Computed values

amorphous Al2O3 with 7.2 OH per nm², reaction [C6H6N]* + GaMe3 → Me* + [C6H6N]GaMe2 (GaMe3 = trimethylgallium) at a full inhibitor layer of aniline (bound by aniline + OH* → C6H6N* + H2O; 4.5 per nm²), 1.11 nm² cell, gas at 10 Pa / transition-state theory on HSE06-D3(BJ)//r2SCAN+rVV10 (remark: not checked against measurements; from a constrained structure, not a true saddle; one patch of a glass that a learned potential made; the slab has a lower form; with estimated vibrations) / log10 of the net rate per site in s⁻¹, ignoring competing reactions (150 °C): -30.7 / log10 of the net rate per site in s⁻¹, ignoring competing reactions (250 °C): -25.5 / log10 of the net rate per site in s⁻¹, ignoring competing reactions (350 °C): -21.9
OH-terminated amorphous SiO2 (4.1 OH nm⁻²), reaction O-H* + Ru(EtCp)(NC4H4) → O-Ru(EtCp)* + pyrrole (Ru(EtCp)(NC4H4) = (ethylcyclopentadienyl)(pyrrolyl)ruthenium) at a full inhibitor layer of acetic acid (bound by AcOH + OH* → C2H3O2* + H2O; 3.4 per nm²), less one molecule per cell,, supercell area 1.45 nm², p_gas = 10 Pa / transition-state theory on ωB97M-V//r2SCAN+rVV10 (remark: not checked against measurements; one patch of a glass that a learned potential made; the slab has a lower form; with estimated vibrations) / log10 of the net rate per site in s⁻¹, ignoring competing reactions (150 °C): -8.5 / log10 of the net rate per site in s⁻¹, ignoring competing reactions (250 °C): -7.3 / log10 of the net rate per site in s⁻¹, ignoring competing reactions (350 °C): -6.4
NH2/NH-terminated amorphous Si3N4 (4.3 NH2/nm², 4.3 NH/nm²), reaction N-H* + WF6 → N-WF5* + HF, supercell area 1.16 nm², p_gas = 10 Pa / transition-state theory on rev-vdW-DF2//r2SCAN+rVV10 (remark: this method missed its lab check on sticking probabilities; its edge-sharing tetrahedra may be unusually reactive; one patch of a glass that a learned potential made; the adsorbed molecule has a nearly broken bond; the saddle may be that of another motion; the slab has a lower form) / log10 of the net rate per site in s⁻¹, ignoring competing reactions (150 °C): 3.8 / log10 of the net rate per site in s⁻¹, ignoring competing reactions (250 °C): 3.4 / log10 of the net rate per site in s⁻¹, ignoring competing reactions (350 °C): 3.0 / log10 of the net rate per site in s⁻¹, ignoring competing reactions (450 °C): 2.8
OH-terminated amorphous HfO2 (6.7 OH nm⁻²), reaction O-H* + Hf(OtBu)4 → O-Hf(OtBu)3* + tBuOH (Hf(OtBu)4 = tetrakis(tert-butoxo)hafnium) at a full inhibitor layer of aniline (bound by aniline + OH* → C6H6N* + H2O; 4.2 per nm²), less one molecule per cell,, supercell area 1.19 nm², p_gas = 10 Pa / transition-state theory on ωB97M-V//r2SCAN+rVV10 (remark: not checked against measurements; a surface atom is drawn up, over an unknown barrier; an unconfirmed saddle; crowded by its periodic images; one patch of a glass that a learned potential made; with estimated vibrations) / log10 of the net rate per site in s⁻¹, ignoring competing reactions (150 °C): -9.1 / log10 of the net rate per site in s⁻¹, ignoring competing reactions (250 °C): -8.3 / log10 of the net rate per site in s⁻¹, ignoring competing reactions (350 °C): -7.9
clean ruthenium (0001) surface, reaction C4H9S* + H2 → BuSH + H* at a full inhibitor layer of butanethiol (bound by BuSH → C4H9S* + ½ H2; 5.7 per nm²), supercell area 1.57 nm², p_gas = 10 Pa / transition-state theory on optB88-vdW//r2SCAN+rVV10 (remark: r2SCAN+rVV10 missed its lab check on layers' densities and losses; a higher saddle may lie on the way; a lower path may exist; the loss may only thin the layer; the saddle may be that of another motion) / log10 of the net rate per site in s⁻¹, ignoring competing reactions (150 °C): -11.8 / log10 of the net rate per site in s⁻¹, ignoring competing reactions (250 °C): -7.9 / log10 of the net rate per site in s⁻¹, ignoring competing reactions (350 °C): -5.3 / log10 of the net rate per site in s⁻¹, ignoring competing reactions (450 °C): -3.4
clean (100) surface of TiN, reaction SiH2I2 → SiH2I* + I* at a full inhibitor layer of aniline (bound by aniline → C6H6N* + ½ H2; 4.5 per nm²), less one molecule per cell,, supercell area 1.78 nm², p_gas = 10 Pa / transition-state theory on optB88-vdW//r2SCAN+rVV10 (remark: not checked against measurements; an unconfirmed saddle; the product can fall back, so it assumes a further step that takes 1 s; with estimated vibrations) / log10 of the net rate per site in s⁻¹, ignoring competing reactions (250 °C): -5.6 / log10 of the net rate per site in s⁻¹, ignoring competing reactions (400 °C): -7.2 / log10 of the net rate per site in s⁻¹, ignoring competing reactions (550 °C): -8.2
Cu2O(100) model of the Cu native oxide, with 5.6 bridging OH sites per nm², reaction [C2H5O]* + Hf(NMe2)4 → NMe2* + [C2H5O]Hf(NMe2)3 (Hf(NMe2)4 = tetrakis(dimethylamido)hafnium) at a full inhibitor layer of ethanol (bound by EtOH + OH* → C2H5O* + H2O; 5.6 per nm²), supercell area 1.43 nm², p_gas = 10 Pa / transition-state theory on r2SCAN+rVV10 (remark: not checked against measurements; a higher saddle may lie on the way; from a constrained structure, not a true saddle; in the adsorbed product the ligand only bridges to the surface; with estimated vibrations) / log10 of the net rate per site in s⁻¹, ignoring competing reactions (150 °C): -23.0 / log10 of the net rate per site in s⁻¹, ignoring competing reactions (250 °C): -19.6 / log10 of the net rate per site in s⁻¹, ignoring competing reactions (350 °C): -17.3
clean tungsten (110) surface, reaction Et2S2 → C2H5S* + C2H5S* (Et2S2 = diethyl disulfide), supercell area 1.13 nm², p_gas = 10 Pa / transition-state theory on optB88-vdW//r2SCAN+rVV10 (remark: r2SCAN+rVV10 missed its lab check on sticking probabilities; a lower, reacted state exists; an upper limit; no saddle was found) / log10 of the net rate per site in s⁻¹, ignoring competing reactions (150 °C): 4.4 / log10 of the net rate per site in s⁻¹, ignoring competing reactions (250 °C): 4.3 / log10 of the net rate per site in s⁻¹, ignoring competing reactions (350 °C): 4.3 / log10 of the net rate per site in s⁻¹, ignoring competing reactions (450 °C): 4.2